Formula, Symmetry, Functional, Result
Ni9H, "I4/mmm, tetragonal", r²SCAN, density 9.08 g/cm³; energy above competing phases 24 meV/atom; cohesive energy 4.40 eV/atom
EuGd2TlN, P4/mmm, r²SCAN, density 9.47 g/cm³; cohesive energy 4.37 eV/atom; states at Fermi level 0.52 per eV per atom
CdNiTc2O6, R3, r²SCAN+U, density 6.90 g/cm³; energy above competing phases 50 meV/atom
SrRh2B2, Fddd, r²SCAN, density 6.94 g/cm³; energy above competing phases -39 meV/atom; cohesive energy 5.66 eV/atom; states at Fermi level 0.18 per eV per atom